{"compound": "T2-Al2C2Mg", "space_group": "P-3m1", "system": "phosphorus on the carbon site, dopant: P, 8.33%", "method": "PBE+D3(BJ)", "remark": "doubtful", "M_tot per cell [μB]": 0.114, "largest local magnetic moment (spin contribution) [μB]": 0.002}
{"compound": "CdZnSe2", "space_group": "P3m1", "system": "(11-20) surface, 8.3 Å film", "method": "DFT-LDA", "ionisation energy [eV]": 5.87}
{"compound": "MoS4Ta", "space_group": "P-6m2", "system": "arsenic on the sulfur site (next to 3 Ta), substitution level 1/16", "method": "PBE+D3(BJ)", "cell length a [Å]": 3.219, "lattice parameter c [Å]": 12.10, "mean dopant–neighbour distance over the 3 closest atoms [Å]": 2.641, "change in cell volume per atom [%]": 0.239}
{"compound": "CsKS", "space_group": "F-43m", "system": "(110) surface, 8.2 Å film", "method": "PBE+D3(BJ)", "conduction band minimum below the vacuum level [eV]": 1.62}
{"compound": "Ga4TeSeS2", "space_group": "Cm", "method": "r²SCAN+D3(BJ)", "remark": "doubtful", "me* [m0]": 0.21}
{"compound": "ordered Cd0.5Zn0.5S0.75Te0.25", "space_group": "P3m1", "method": "r2SCAN meta-GGA", "remark": "doubtful: it includes the strain energy of another functional's geometry", "ΔHf [eV atom⁻¹]": -0.72}
{"compound": "TiIrSi2", "space_group": "P21/m", "method": "r2SCAN meta-GGA", "cell length a [Å]": 4.685, "cell length b [Å]": 3.982, "lattice parameter c [Å]": 6.163, "density [g/cm3]": 8.688, "mean nearest-neighbor separation [Å]": 2.435, "angle between the a and c axes of the conventional cell [deg]": 99.93}
{"compound": "ZrHfO4", "space_group": "P-4m2", "system": "neutral Zr vacancy, 24-atom cell, from the pure elements", "method": "DFT (PBEsol)", "formation energy E_f [eV]": 16.54}
{"compound": "CGeSi10Sn4", "space_group": "Pm", "method": "GFN1-xTB (tight binding)", "polycrystalline shear modulus in the Voigt-Reuss-Hill approximation [GPa]": 30.36, "aggregate Young's modulus Y (VRH) [GPa]": 79.38, "frequency of the highest optical mode at Γ in the computed cell [cm⁻¹]": 741.6, "ΔH_mix relative to Sn2GeSi5 (R3m) and Sn2CSi5 (R3m) [meV atom⁻¹]": -35.62}
{"compound": "MoReSe4", "space_group": "Cm", "system": "two-dimensional crystal, N = 2 layers", "method": "DFT (PBEsol)", "density of states within about 0.2 eV of the Fermi energy [states/eV per atom]": 0.412}
{"compound": "Ba2O4Sn", "space_group": "Pbam", "system": "indium on the tin site, substitution level 1/4", "method": "r2SCAN meta-GGA", "remark": "doubtful: the moment doesn't fit the electron count, so bands are partly filled on this k-mesh", "calculated largest gap near EF [eV]": 2.545, "calculated energy gap between occupied and unoccupied states [eV]": 0.000}
{"compound": "ordered In0.5Al0.5N (11-20)", "space_group": "P3m1", "system": "thickness t = 8.3 Å", "method": "HSE06@PBE", "ionisation energy [eV]": 6.06}